Computed values

crystal & space group & case & method & remark & ionization energy [eV] \\
\hline
K3LaBr6 & R-3 & (11-20) surface plane, 16.5 Å thick & SOGGA & - & 6.13 \\
W3Mo2S7Se3 & Cm & nanosheet, 2L & rVV10 & doubtful & 4.82 \\
ordered Cd0.5Hg0.5Te & P21/c & nanosheet, 3L & LDA & - & 5.20 \\
CdIn4As4Se & R3m & (11-20) surface, 4.3 Å film & SOGGA & - & 5.09 \\
Mg2CdZnTe4 & R3m & (11-20) surface plane, 9.0 Å thick & GGA-PBEsol & - & 5.56 \\
MgAg2GeTe4 & I-42m & (100) surface plane, 9.5 Å thick & r²SCAN & - & 5.38 \\
Ba5Sb4 & Cmce & (001) surface plane, 4.5 Å thick & HSE06 & - & 2.90 \\
scheelite-type scandium vanadate & - & (001) surface plane, 10.5 Å thick & GGA-PBEsol & - & 7.75 \\
wolframite-type gallium tantalate & - & (001) surface plane, 5.0 Å thick & r²SCAN & - & 7.31 \\
MgSnZn2O4 & Cm & (010) surface plane, 8.4 Å thick & HSE12 & doubtful: the cells may differ in a second way, such as a distortion that only some of them made, so their differences needn't come from the stated change & 4.70 \\
ZnSnPSb & Cc & (010) surface plane, 8.4 Å thick & HISS & - & 5.44 \\
Mo2SSe2Te & - & antimony on the tellurium site in a sheet, 25% Sb-doped & r²SCAN & doubtful & 5.49 \\